Computed values

Within r2SCAN+rVV10, N2H4 adsorbed on the clean m-HfO2(001) surface (coverage 0.95 per nm², intact) (remark: the surface is metastable, as it has a lower form) is found to have an adsorbate net charge from Bader analysis of 0.12 e and an adsorption-induced change in vacuum level, ΔE_vac of -1.27 eV.
gaseous Mo(acac) (name: (acetylacetonato)molybdenum) was studied in binary-encounter-Bethe (BEB) theory on G0W0 levels//ωB97X-D3(BJ) (remark: not checked against measurements; a ground state's spin is unsure), where its electron-impact TICS at 50 eV equals 21.8 Å², its electron-impact TICS at 70 eV equals 22.9 Å², its electron-impact TICS at 100 eV equals 22.3 Å², its electron-impact TICS at 200 eV equals 17.8 Å², its electron-impact TICS at 500 eV equals 10.6 Å² and its electron-impact TICS at 1000 eV equals 6.42 Å².
TS1 (aqueous Si–Ge cleavage by HF2⁻, Si(GeH3)(OH)2-GeH3 cluster model of SiGe) (2 further explicit waters, etchant at 1 mol/L, associative path; at this point: Si-F forms) was studied in ωB97M-V/SMD//B3LYP-D4, where its WBI(Si–Ge_leaving) equals 0.91, its central Si atomic charge (IAO) equals 1.17 e, its intrinsic atomic orbital (IAO) charge of the departing germanium equals 0.16 e and its Wiberg index of the developing Si···F bond equals 0.17.
Within PBEsol ΔSCF on HSE06 geometries, an N atom (bonded to 3 Si at 1.78 to 1.80 Å; 2.8 Å from the defect's centre; 1.0 Å into the 4H-SiC from the interface at the C face (000-1) of 4H-SiC) at interstitial H (charge -1; 0.5 Å into the amorphous SiO2 from the interface at the C face (000-1) of 4H-SiC) in a stack of nitrided 4H-SiC/SiO2 stack with (0001) and (000-1) interfaces (remark: atoms' shifts narrowly missed their lab check; one small model of the interface; its carriers may lie in a trap of the stack's own; the H stays a proton, with its electrons on the stack's own atoms) is found to have a N 1s BE (vs. 4H-SiC VBM, calibrated to one measured line) of 396.43 eV.
Interstitial O in Al4Sb3As (P-43m) (an ordered alloy) was studied in r2SCAN+rVV10 with HSE06 band edges (remark: a lower state may be missing), where its highest stable charge q equals 1 e and its lowest stable charge state equals -2 e.
A Ga atom (with a share of the trapped electrons; neighbours O at 1.90, 1.92 and 1.98 Å; nearest metal In at 2.69 Å; 2.34 Å from the defect) at interstitial H (charge -1; as a hydroxyl; nearest metals Ga at 2.3 Å, In at 2.5 Å, Ga at 2.5 Å, In at 2.6 Å and In at 2.9 Å) in amorphous mixed oxide of indium, gallium and zinc in the atomic proportions 3:2:1 was studied in LAK on r2SCAN geometries (remark: such values missed their lab check; a learned potential made the glass; metals trap two of the electrons, and in HSE06 such forms are almost never as stable as charge +1; includes a lasting rearrangement of the glass; the sign means little, as η is near 1), where its ⁷¹Ga QCC (C_Q) equals 24.3 MHz and its EFG asymmetry parameter η equals 0.99.
Within RPBE//rev-vdW-DF2, CCCHCHCC(a) → CCHCHCC(a) + C(a) on the iridium (100) surface is found to have an activation energy from the adsorbed reactant of 1.39 eV.
Within r2SCAN+rVV10//rev-vdW-DF2, the reaction TiCpCl3(g) + 7/2 SiH4(g) → TiSi2(s) + 3/2 SiCl2(g) + 5/2 C2H2(g) + 7 H2(g) (remark: this method missed its lab check, putting depositions too far uphill) is found to have a ΔE_el for the reaction of 8.80 eV, a reaction free energy at 200 °C with each gas at 1 bar of 4.18 eV, a reaction free energy at 300 °C with each gas at 1 bar of 3.33 eV and a reaction free energy at 400 °C with each gas at 1 bar of 2.46 eV.